Simulation summary

* TiC2O6 in P21/c, B substituting for C, 25% B: PBEsol calculated widest gap near the Fermi level 2.088 eV, calculated gap between filled and empty levels 0.052 eV
* purple plague (AuAl2) in Fm-3m, #225, vanadium at the Au position, 1 in 8: r2SCAN density of states within about 0.4 eV of the Fermi level 0.379 states/eV per atom
* Y2V2O7 in C2/m: TASK largest spin moment on one atom 1.107 μB
* La2Bi2O4IBr3 in I4mm: rev-vdW-DF2 formation energy -2.25 eV per atom